DFT results

Within DFT (PBEsol), SnSi5C6 in P3m1 (under biaxial strain of -1.5% in the (10-10) plane) is found to have an E_strained − E_unstrained of 8.064 meV/atom and an average in-plane stress (tensile positive) of -7.754 GPa.